SrYAgS3 (Pnma, no. 62) was studied in r²SCAN, where its electron effective mass along b equals 0.38 m0, its me* along a equals 1.4 m0 and its effective mass of electrons along the crystallographic c axis equals 7.2 m0.
Within r2SCAN+rVV10, SrPa2S6 (P-31m, no. 162) is found to have a me* (∥ ab) of 7.5 m0 and an effective mass of electrons along the crystallographic c axis of 15 m0.
Within r²SCAN, Li2TiF6 (P42/mnm) is found to have an effective mass of electrons along the crystallographic c axis of 33 m0.
Within r2SCAN+rVV10, C14H11BrClNO (P-1, no. 2) is found to have an electron effective mass along an axis tilted 4 degrees from [1−11] of 1.7 m0 and an electron effective mass along an axis tilted 27 degrees from [11−1] of 6.8 m0.
SrPdP6 (C2/m) was studied in r²SCAN, where its effective electron mass at 13° to the a* axis equals 0.12 m0, its electron effective mass along b equals 0.35 m0 and its electron m* at 13° relative to the c axis equals 0.59 m0.
Ca5GeBr12 (C2/m, no. 12) was studied in r2SCAN+rVV10, where its electron effective mass along b equals 1.7 m0, its me* along a equals 1.7 m0 and its effective electron mass along c* equals 13 m0.
LiAgBr2 (P3m1, no. 156) was studied in r2SCAN+rVV10, where its me* (∥ ab) equals 0.34 m0 and its effective mass of electrons along the crystallographic c axis equals 0.32 m0.
K2SrNpS4 (P2/m, no. 10) was studied in r2SCAN+rVV10, where its electron effective mass along b equals 4.9 m0 and its electron effective mass at 3° from the a axis equals 11 m0.
Within r2SCAN+rVV10, ordered ScI0.5Br1.5 (C2/m, no. 12) is found to have an electron effective mass along b of 1.0 m0.
Within r2SCAN+U, InGaMo2O8 (P-3m1, no. 164) is found to have a me* (∥ ab) of 2.4 m0 and an effective mass of electrons along the crystallographic c axis of 5.3 m0.
Within r²SCAN, BaSr2CdO4 (Cmcm) is found to have an effective mass of electrons along the crystallographic c axis of 0.42 m0, a me* along a of 0.46 m0 and an electron effective mass along b of 0.50 m0.
Within r²SCAN, RbAgHfS3 (P21/m, no. 11) is found to have an electron effective mass along b of 0.38 m0, an electron effective mass at 9° from the a axis of 1.7 m0 and an electron mass 9° off the ab-plane normal of 7.9 m0.
KTi2Br8 (P-1, no. 2) was studied in r2SCAN+U+rVV10, where its me* at 5° from b equals 5.3 m0 and its effective electron mass at 6° to the a* axis equals 16 m0.
Within r2SCAN+rVV10, C11H8ClN5O7 (P-1) is found to have an electron effective mass at 15° from the normal to the ac plane of 1.6 m0 and an electron effective mass at 13° from the a axis of 11 m0.
Within r²SCAN, AgSbSO2F6 (P21/c, no. 14) is found to have a me* along a of 19 m0 and an electron effective mass along b of 25 m0.
Within r2SCAN+rVV10, CsPb3Br7 (C2/m, no. 12) is found to have an electron effective mass along an axis tilted 2 degrees from [101] of 0.25 m0, an electron effective mass along b of 0.35 m0 and an electron effective mass along an axis tilted 16 degrees from [10−1] of 5.7 m0.
LiYCdBr6 (P-31c, no. 163) was studied in r2SCAN+rVV10, where its me* (∥ ab) equals 0.58 m0 and its effective mass of electrons along the crystallographic c axis equals 1.4 m0.
KLiGeO3 (Cmcm) was studied in r²SCAN, where its effective mass of electrons along the crystallographic c axis equals 0.37 m0, its me* along a equals 0.57 m0 and its electron effective mass along b equals 0.64 m0.
LiUSn2S5 (Cmc21, no. 36) was studied in r2SCAN+rVV10, where its effective mass of electrons along the crystallographic c axis equals 7.3 m0, its me* along a equals 16 m0 and its electron effective mass along b equals 31 m0.
C7H6ClN5Zn (P21/c, no. 14) was studied in r2SCAN+rVV10, where its effective electron mass at 18° to the a* axis equals 12 m0, its electron effective mass along b equals 20 m0 and its electron m* at 18° relative to the c axis equals 20 m0.
MnPdBr6 (C2/m) was studied in r2SCAN+U+rVV10, where its [10−1]-direction electron mass equals 0.38 m0, its [101]-direction electron mass equals 1.8 m0 and its electron effective mass along b equals 2.0 m0.
Within r²SCAN, Ag4AlF7 (C2/m) is found to have an electron effective mass along b of 0.46 m0, an electron effective mass along an axis tilted 13 degrees from [10−1] of 0.56 m0 and an electron mass 29° off the ab-plane normal of 0.58 m0.
Within r²SCAN, AgNO3 (R3m, no. 160) is found to have a me* (∥ ab) of 0.70 m0 and an effective mass of electrons along the crystallographic c axis of 3.7 m0.
Within r2SCAN+rVV10, SrAtF (P4/nmm, no. 129) is found to have a me* (∥ ab) of 0.24 m0 and an effective mass of electrons along the crystallographic c axis of 0.28 m0.
La3ONSe2 (C2/m) was studied in r²SCAN, where its electron effective mass along b equals 0.48 m0, its electron effective mass along an axis tilted 16 degrees from [101] equals 1.6 m0 and its electron effective mass along an axis tilted 10 degrees from [10−1] equals 2.2 m0.
Rb2Cd2Se2S (C2/m, no. 12) was studied in r2SCAN+rVV10, where its electron mass 14° off the ab-plane normal equals 0.31 m0 and its electron mass transverse to that direction equals 0.23 m0.
C28H16N4O2S2 (P-1, no. 2) was studied in r2SCAN+rVV10, where its electron effective mass along an axis tilted 6 degrees from [110] equals 0.63 m0 and its electron effective mass along an axis tilted 4 degrees from [1−10] equals 1.4 m0.
Within r²SCAN, SrHAsO4·H2O (Pbca, no. 61) is found to have an electron effective mass along b of 0.49 m0, an effective mass of electrons along the crystallographic c axis of 0.50 m0 and a me* along a of 0.50 m0.
Within r2SCAN+U+rVV10, Co(NH3)2Cl2 (C2/m, no. 12) is found to have an electron effective mass along b of 25 m0.
InVF6 (P-31c, no. 163) was studied in r2SCAN+U, where its effective mass of electrons along the crystallographic c axis equals 11 m0.
C24H26Cl2N4O12 (P2/c, no. 13) was studied in r2SCAN+rVV10, where its electron effective mass along an axis tilted 6 degrees from [10−1] equals 3.3 m0, its electron effective mass along an axis tilted 11 degrees from [101] equals 12 m0 and its electron effective mass along b equals 42 m0.
Within r²SCAN, Gd4N2SeS2 (C2/m, no. 12) is found to have an electron effective mass along b of 0.49 m0, an electron effective mass at 16° from the a axis of 1.9 m0 and an electron mass 16° off the ab-plane normal of 5.0 m0.